otherwise H-covered Si(001)-2×1, reaction CH3* + H* → CH4(g) (recombinative desorption) at the two atoms of one dimer (Si-CH3 and Ge-H), 2.36 nm² cell | RPBE//r²SCAN+rVV10 (remark: not checked against measurements; other bonds change too; the surface rearranged as it relaxed) | reaction energy (to the separated products): 1.00 eV | reaction energy (to the adsorbed products, before desorption): 1.09 eV | desorption energy of the gaseous product: -0.10 eV
amorphous SiO$_{2}$ film surface with an areal OH density of 4.1/nm², reaction Ru(acac)2(CO)2 → Ru(acac)2(CO)* + CO (Ru(acac)2(CO)2 = bis(acetylacetonato)dicarbonylruthenium) at a full inhibitor layer of acetic acid (bound by AcOH + OH* → C2H3O2* + H2O; 3.4 per nm²), 1.45 nm² cell | r²SCAN+rVV10 (remark: not checked against measurements; one patch of a glass that a learned potential made; the slab has a lower form) | reaction energy (from the separated reactants to the adsorbed products): 1.03 eV
reaction Mo(N(CH3)2)2(NH3)* → Mo(N(CH3)2)2(NH2)* + H* on Mo/N-terminated β-Mo2N(001) | RPBE//rev-vdW-DF2 (remark: this method puts whole depositions too far uphill) | reaction energy (each species adsorbed separately): -0.45 eV
dissociation of Ru(cyclo[CCHCHCHCHCH])(CHD)* into Ru(CHD)* and cyclo[CCHCHCHCHCH]* on the Ru(10-15) surface, chd: 1,3-cyclohexadiene | optB88-vdW//rev-vdW-DF2 (remark: this method puts whole depositions too far uphill) | reaction energy (each species adsorbed separately): -0.23 eV
MoF$_{6}$_ads + AlH$_{2}$_ads → MoF$_{5}$_ads + AlH$_{2}$F_ads over Mo(110) | optB88-vdW//rev-vdW-DF2 (remark: this method puts whole depositions too far uphill; an adsorbed state has a lower form, perhaps behind a barrier) | reaction energy (each species adsorbed separately): -2.59 eV
clean Cu(111) surface, reaction [C4H9S]* + HfI4 → I* + [C4H9S]HfI3 at a full inhibitor layer of butanethiol (bound by BuSH → C4H9S* + ½ H2; 6.1 per nm²), 1.48 nm² cell | rev-vdW-DF2//r²SCAN+rVV10 (remark: not checked against measurements; a surface atom is drawn up, over an unknown barrier) | reaction energy (from the separated reactants to the adsorbed products): 1.12 eV | reaction energy (from the separated reactants to the separated products): 1.77 eV
CH$_{3}$CH$_{2}$OH(ads) → CH$_{3}$CHOH(ads) + H(ads) on Ir(111) at a F precoverage of 11.6 nm⁻², 1.03 nm² cell | rev-vdW-DF2 (remark: not checked against measurements) | reaction energy (each species adsorbed separately): -0.08 eV
decomposition of surface-bound CH$_{3}$C to CH$_{3}$* and a carbon adatom on Si-terminated C54 TiSi$_{2}$ (111) | rev-vdW-DF2 (remark: not checked against measurements; the surface itself rearranges) | reaction energy (each species adsorbed separately): -0.07 eV
amorphous Al$_{2}$O$_{3}$ film surface with an areal OH density of 7.2/nm², reaction [C6H5N]H* + Ru(EtCp)2 → [C6H5N]Ru(EtCp)* + EtCpH (Ru(EtCp)2 = bis(ethylcyclopentadienyl)ruthenium) at a full inhibitor layer of aniline (bound by aniline + OH* → C6H6N* + H2O; 4.5 per nm²), less one molecule per cell,, 1.11 nm² cell | optB88-vdW//r²SCAN+rVV10 (remark: not checked against measurements; one patch of a glass that a learned potential made; the slab has a lower form) | reaction energy (from the separated reactants to the adsorbed products): 1.87 eV | reaction energy (from the separated reactants to the separated products): 1.94 eV
reaction Ru(acac)2(CO)2* + H* → Ru(acac)(CO)2* + Hacac* on Al-terminated RuAl(100), Hacac: acetylacetone (enol), acac: acetylacetonate | optB88-vdW//rev-vdW-DF2 (remark: this method puts whole depositions too far uphill) | reaction energy (each species adsorbed separately): -1.91 eV
clean W(110) surface, reaction HfI4 → HfI3* + I*, 1.13 nm² cell | rev-vdW-DF2//r²SCAN+rVV10 (remark: not checked against measurements; other bonds change too) | reaction energy (from the separated reactants to the adsorbed products): -4.94 eV
surface reaction Al(C$_{2}$H$_{5}$)$_{3}$* + TiF$_{4}$* → Al(C$_{2}$H$_{5}$)$_{3}$F* + TiF$_{3}$* on the Al-terminated γ-TiAl(110) surface | rev-vdW-DF2 (remark: this method puts whole depositions too far uphill) | reaction energy (each species adsorbed separately): 0.56 eV
H-covered Si(110), reaction SiHSiH3(g) + H* → SiH2(SiH3)* (insertion in a surface bond) at a surface Si atom, 1.25 nm² cell | r²SCAN+rVV10 (remark: not checked against measurements; a structure isn't fully relaxed) | reaction energy (from the separated reactants to the product): -2.90 eV
the reaction SiH2F2* → SiH2F* + F* on Ni-terminated δ-Ni2Si(100) (axes b < a < c) | rev-vdW-DF2 (remark: not checked against measurements) | reaction energy (each species adsorbed separately): 0.42 eV
reaction C2* → 2 C* on Al-terminated θ-CuAl2(001) | r²SCAN+rVV10//rev-vdW-DF2 (remark: not checked against measurements) | reaction energy (each species adsorbed separately): 0.33 eV
Al$_{2}$SiO$_{5}$ glass, reaction Al-O + H2O → Al-OH + H-O of one molecule with one Al-O bond, at one 1.81 Å bond picked as typical, with the attacked Al bonded to 4 O, and the leaving O to 3 Al at angles of 110° and 115° to the bond | PBE0-D3(BJ) on r²SCAN+rVV10 geometries (remark: the same calculation in r2SCAN+rVV10 missed its lab check on reaction energies; a learned potential made the glass; other bonds change too; the search is unsure in glasses with a metal; the attacked bond doesn't fully break) | reaction energy (from the free gas and the empty glass, negative if favourable): 0.09 eV
the reaction Rh(C2H5)(PF3)2* + H* → Rh(PF3)2* + C2H6* on Rh(111) | RPBE//rev-vdW-DF2 (remark: this method puts whole depositions too far uphill) | reaction energy (each species adsorbed separately): -0.44 eV
ZrO$_{2}$ glass, reaction Zr-O + H2 → Zr-H + H-O of one molecule with one Zr-O bond, at one 2.01 Å bond picked for a low transition state, with the attacked Zr bonded to 7 O, and the leaving O to 2 Zr at an angle of 150° to the bond | PBE0-D3(BJ) on r²SCAN+rVV10 geometries (remark: the same calculation in r2SCAN+rVV10 missed its lab check on reaction energies; a learned potential made the glass; other bonds change too; the search is unsure in glasses with a metal; the attacked bond doesn't fully break) | reaction energy (from the free gas and the empty glass, negative if favourable): 0.27 eV
the reaction cyclo[C(CH2)CHCHCHCH]* → cyclo[C(CH)CHCHCHCH]* + H* on Si-terminated PtSi(011) (axes b < a < c) | optB88-vdW//rev-vdW-DF2 (remark: not checked against measurements) | reaction energy (each species adsorbed separately): 0.57 eV
RhCl3(ads) → RhCl2(ads) + Cl(ads) on Si-terminated RhSi(011) (MnP type, axes b < a < c) | RPBE//rev-vdW-DF2 (remark: this method puts whole depositions too far uphill) | reaction energy (each species adsorbed separately): -0.81 eV
non-crystalline Si$_{3}$N$_{4}$ with 4.3 surface NH$_{2}$ and 4.3 surface NH per square nanometer, reaction N-[C3H7Cl2Si]* + Hf(NMe2)4 → N-Hf(NMe2)3* + [C3H7Cl2Si]NMe2 (Hf(NMe2)4 = tetrakis(dimethylamido)hafnium) at a full inhibitor layer of trichloro(propyl)silane (bound by Si(nPr)Cl3 + H* → SiC3H7Cl2* + HCl; 2.6 per nm²), less one molecule per cell,, 1.16 nm² cell | rev-vdW-DF2//r²SCAN+rVV10 (remark: not checked against measurements; its edge-sharing tetrahedra may be unusually reactive; one patch of a glass that a learned potential made; the separated products may be too high; the slab has a lower form) | reaction energy (from the separated reactants to the separated products): 0.08 eV
decomposition of adsorbed Hf(NH)Br$_{2}$ to adsorbed HfBr$_{2}$ and adsorbed NH on Hf/N-terminated HfN(100) | r²SCAN+rVV10//rev-vdW-DF2 (remark: this method puts whole depositions too far uphill; the program warned about an electronic state) | reaction energy (each species adsorbed separately): 1.43 eV
bond scission in SiCl$_{3}$F* yielding SiCl$_{3}$* + F* on hexagonal MoSi$_{2}$(10-11) terminated by Si atoms | RPBE//rev-vdW-DF2 (remark: not checked against measurements) | reaction energy (each species adsorbed separately): 0.03 eV
H-containing amorphous SiOCN (11 at.% H, simulated as Si$_{40}$O$_{40}$N$_{18}$C$_{10}$H$_{14}$), reaction Si-N + HF → Si-F + H-N of one molecule with one Si-N bond, at one 1.75 Å bond picked for a low product, with the attacked Si bonded to 2 O and 2 N, and the leaving N to 3 Si at angles of 125° and 126° to the bond | r²SCAN on r²SCAN+rVV10 geometries (remark: the same calculation in r2SCAN+rVV10 missed its lab check on reaction energies; the glass is a bond-switching model) | reaction energy (from the free gas and the empty glass, negative if favourable): -1.61 eV